Computed values

TeSe₂ (space group P2₁, #4) by r²SCAN+rVV10 shifted to the HSE06 gap -> RI (long-wavelength limit) 3.38, ε∞ 11.4, optical constant n at 589 nm 4.18, long-wavelength birefringence 0.710, Δn at 589 nm 1.024, E_onset (direct absorption, α = 1/μm) 1.67 eV
Cs2Pr2ZrSe6 (space group C2/m) by r²SCAN+rVV10 -> volume 35.1 Å^3/atom
Rb₃Sr(PO₄)₂ (space group C2/m, #12) by DFT (r2SCAN) -> magnetisation μ0M 0.049 T
Ca-Ir-Cu-Ga compound Ca₂IrCuGa (space group Imm2, #44) by DFT (r2SCAN) -> elastic constant C11 137 GPa, elastic constant C12 43.9 GPa, elastic constant C13 66.6 GPa, elastic constant C22 97.8 GPa, elastic constant C23 42.5 GPa, elastic constant C33 140 GPa